DFT results

Task: estimate the r²SCAN result for ZnHgBa$_{2}$O$_{2}$Se$_{2}$ [P3m1, #156].
Answer: mean atomic volume 24.4 A^3/atom

Task: estimate the r²SCAN result for La6TcO12 [R-3].
Answer: mean atomic volume 16.0 A^3/atom

Task: estimate the r²SCAN result for NbInNiSe$_{3}$ [P2$_{1}$/m, #11].
Answer: mean atomic volume 22.8 A^3/atom

Task: estimate the r²SCAN result for CuTaZr [P4/nmm, #129].
Answer: mean atomic volume 17.5 A^3/atom

Task: estimate the r²SCAN result for Pd$_{3}$ZrHf [C2/m, #12].
Answer: mean atomic volume 17.5 A^3/atom

Task: estimate the r²SCAN result for Zn$_{5}$Ni$_{6}$Zr [P2/m, #10].
Answer: mean atomic volume 12.4 A^3/atom

Q: What does r²SCAN+U give for FeV2O6 [C2/m]?
A: The mean atomic volume is 11.3 A^3/atom.

Task: estimate the r²SCAN result for Ba3LaRuIrO9 [P63mc].
Answer: mean atomic volume 15.4 A^3/atom

Task: estimate the r²SCAN+rVV10 result for MoNaCsS$_{4}$ [P2$_{1}$/m, #11].
Answer: mean atomic volume 28.3 A^3/atom

Q: What does r²SCAN give for Rh$_{3}$Ac$_{4}$ [C2/m, #12]?
A: The mean atomic volume is 31.5 A^3/atom.

Q: What does r²SCAN+rVV10 give for LiH$_{2}$At [Cmcm, #63]?
A: The mean atomic volume is 21.1 A^3/atom.

Q: What does r²SCAN give for Ca2Cu3Al [P63/mmc]?
A: The mean atomic volume is 18.1 A^3/atom.